the SiH2Si + H⁻ channel of DEA to gaseous Si2H3 (parent molecule: disilenyl radical) was studied in ωB97M-V//ωB97X-D3(BJ) (remark: not checked against measurements), where its thermochemical threshold energy at 0 K equals 2.01 eV. Within ωB97M-V//ωB97X-D3(BJ), the gas-phase dissociative electron attachment e⁻ + ZrCpBr2 → ZrCpBr + Br⁻ (remark: not checked against measurements) is found to have a thermochemical threshold energy at 0 K of 1.19 eV. the gas-phase ion-pair formation e⁻ + Si(NH2)(NMe2)2 → Si(NH2)(NMe2)⁺ + NMe2⁻ + e⁻ was studied in PBE0-D3(BJ)//ωB97X-D3(BJ) (remark: not checked against measurements), where its thermochemical threshold energy at 0 K equals 9.25 eV. Within PBE0-D3(BJ)//ωB97X-D3(BJ), the gas-phase reaction e + HCS → CS + H⁺ + 2e (remark: not checked against measurements) is found to have a thermochemical threshold energy at 0 K of 16.01 eV. Within ωB97M-V//ωB97X-D3(BJ), the TaCl4(C2H4) + Cl⁻ channel of DEA to gaseous TaCl5(C2H4) (remark: not checked against measurements) is found to have a thermochemical threshold energy at 0 K of -0.19 eV. the gas-phase dissociative ionization e⁻ + CClBr3 → CBr3⁺ + Cl + 2 e⁻ was studied in ωB97M-V//ωB97X-D3(BJ), where its thermochemical threshold energy at 0 K equals 10.73 eV. dissociative ionization of gaseous C3F6 by electron impact to give rearranged CF3CCF2⁺, neutral F and 2 outgoing electrons (parent molecule: hexafluoropropene) was studied in r²SCAN-D4//ωB97X-D3(BJ), where its thermochemical threshold energy at 0 K equals 12.59 eV. the gas-phase dissociative ionization e⁻ + SbH2Ph → SbH2⁺ + Ph + 2 e⁻ was studied in CCSD(T)//ωB97X-D3(BJ) (remark: not checked against measurements), where its thermochemical threshold energy at 0 K equals 11.42 eV. Within B2GP-PLYP-D3(BJ)//ωB97X-D3(BJ), the gas-phase ion-pair formation e⁻ + MoO2Cl(NMe2) → MoOCl(NMe2)⁺ + O⁻ + e⁻ (remark: not checked against measurements; spin-contaminated) is found to have a thermochemical threshold energy at 0 K of 12.94 eV. Within r²SCAN-D4//ωB97X-D3(BJ), the VCl2I + Cl⁻ channel of DEA to gaseous VCl3I (remark: not checked against measurements) is found to have a thermochemical threshold energy at 0 K of -0.06 eV. Within r²SCAN-D4//ωB97X-D3(BJ), the gas-phase dissociative electron attachment e⁻ + TaCl3(OEt) → TaCl3⁻ + OEt (remark: not checked against measurements; a ground state's spin is unsure; a structure keeps a stray imaginary mode) is found to have a thermochemical threshold energy at 0 K of 3.16 eV. the electron-attachment-induced fragmentation of vapor-phase CH3CF3 into CF3CH2⁻ and neutral H (parent molecule: 1,1,1-trifluoroethane) was studied in B2GP-PLYP-D3(BJ)//ωB97X-D3(BJ) (remark: not checked against measurements), where its thermochemical threshold energy at 0 K equals 3.03 eV. Within B2GP-PLYP-D3(BJ)//ωB97X-D3(BJ), the gas-phase ion-pair formation e⁻ + WH2Cl3 → WHCl3⁺ + H⁻ + e⁻ (remark: not checked against measurements; a structure keeps a stray imaginary mode) is found to have a thermochemical threshold energy at 0 K of 9.76 eV. Within ωB97M-V//ωB97X-D3(BJ), the gas-phase reaction e + GaBr2I → GaBr2 + I⁺ + 2e (remark: not checked against measurements) is found to have a thermochemical threshold energy at 0 K of 13.07 eV. the gas-phase dissociative electron attachment e⁻ + GaMe2Cl → GaMe2 + Cl⁻ was studied in ωB97M-V//ωB97X-D3(BJ) (remark: not checked against measurements), where its thermochemical threshold energy at 0 K equals 1.13 eV. Within PBE0-D3(BJ)//ωB97X-D3(BJ), the ion-pair process e⁻ + Ni(CO)2(OH2) → [Ni(CO)2]⁻ + [H2O]⁺ + e⁻ (gas phase) (remark: not checked against measurements; the double hybrid and the other functionals disagree) is found to have a thermochemical threshold energy at 0 K of 12.23 eV. the gas-phase dissociative electron attachment e⁻ + PhOMe → OPh + CH3⁻ (parent molecule: anisole) was studied in r²SCAN-D4//ωB97X-D3(BJ) (remark: not checked against measurements), where its thermochemical threshold energy at 0 K equals 2.54 eV. the gas-phase dissociative electron attachment e⁻ + GeF4(py) → GeF3(py)⁻ (as loosely held pieces) + F (py: pyridine) was studied in B2GP-PLYP-D3(BJ)//ωB97X-D3(BJ) (remark: not checked against measurements), where its thermochemical threshold energy at 0 K equals 1.89 eV. Within ωB97M-V//ωB97X-D3(BJ), the gas-phase dissociative electron attachment e⁻ + P(tBu)Cl2 → PCl2 + tBu⁻ (remark: not checked against measurements) is found to have a thermochemical threshold energy at 0 K of 2.93 eV. the gas-phase dissociative electron attachment e⁻ + ZnCl(OMe) → ZnCl⁻ + OCH3 was studied in r²SCAN-D4//ωB97X-D3(BJ) (remark: not checked against measurements), where its thermochemical threshold energy at 0 K equals 1.22 eV. the gas-phase dissociative ionization e⁻ + SeOF4 → SeOF3 + F⁺ + 2 e⁻ was studied in r²SCAN-D4//ωB97X-D3(BJ) (remark: not checked against measurements), where its thermochemical threshold energy at 0 K equals 20.47 eV. Within r²SCAN-D4//ωB97X-D3(BJ), the gas-phase dissociative electron attachment e⁻ + SeMe(NHMe) → SeMe⁻ + NHMe (remark: not checked against measurements) is found to have a thermochemical threshold energy at 0 K of 0.37 eV. Within PBE0-D3(BJ)//ωB97X-D3(BJ), the gas-phase dissociative electron attachment e⁻ + Hf(NH2)(NMe2)3 → Hf(NH2)(NMe2)2 + NMe2⁻ (remark: not checked against measurements) is found to have a thermochemical threshold energy at 0 K of 3.50 eV. Within PBE0-D3(BJ)//ωB97X-D3(BJ), the gas-phase dissociative ionization e⁻ + Hhfac → CF3C(OH)CC(O)CF3 + H⁺ + 2 e⁻ (parent molecule: hexafluoroacetylacetone (enol)) is found to have a thermochemical threshold energy at 0 K of 18.58 eV. Within r²SCAN-D4//ωB97X-D3(BJ), the gas-phase dissociative electron attachment e⁻ + Ir(Me-amd)2 → Ir(Me-amd)⁻ (rearranged) + Me-amd (Me-amd: N,N'-dimethylacetamidinato) (remark: not checked against measurements; includes a large, rough spin-orbit shift) is found to have a thermochemical threshold energy at 0 K of 4.12 eV. the gas-phase ion-pair formation e⁻ + SiHCl2I → SiHCl2⁺ + I⁻ + e⁻ was studied in CCSD(T)//ωB97X-D3(BJ) (remark: not checked against measurements), where its thermochemical threshold energy at 0 K equals 7.94 eV. the gas-phase ion-pair formation e⁻ + GeCl(OEt) → Ge(OEt)⁺ + Cl⁻ + e⁻ was studied in PBE0-D3(BJ)//ωB97X-D3(BJ) (remark: not checked against measurements), where its thermochemical threshold energy at 0 K equals 7.20 eV. the dipolar dissociation (DD) channel e⁻ + FeCl(CO) → Cl⁻ + [Fe(CO)]⁺ + e⁻ (gas phase) was studied in B2GP-PLYP-D3(BJ)//ωB97X-D3(BJ) (remark: not checked against measurements; spin-contaminated), where its thermochemical threshold energy at 0 K equals 7.49 eV. the TaBr2 + O⁻ channel of DEA to gaseous TaOBr2 was studied in PBE0-D3(BJ)//ωB97X-D3(BJ) (remark: not checked against measurements; a ground state's spin is unsure), where its thermochemical threshold energy at 0 K equals 6.55 eV. Within PBE0-D3(BJ)//ωB97X-D3(BJ), the gas-phase dissociative electron attachment e⁻ + MoCpBr2 → MoBr2 + Cp⁻ (remark: not checked against measurements) is found to have a thermochemical threshold energy at 0 K of 2.06 eV. Within PBE0-D3(BJ)//ωB97X-D3(BJ), the gas-phase dissociative ionization e⁻ + NiCl2(SMe2) → NiCl2 + Me2S⁺ + 2 e⁻ (remark: not checked against measurements) is found to have a thermochemical threshold energy at 0 K of 9.60 eV. the gas-phase dissociative ionization e⁻ + EtCOMe → CH3CH2CO + CH3⁺ + 2 e⁻ (parent molecule: 2-butanone) was studied in PBE0-D3(BJ)//ωB97X-D3(BJ), where its thermochemical threshold energy at 0 K equals 13.51 eV.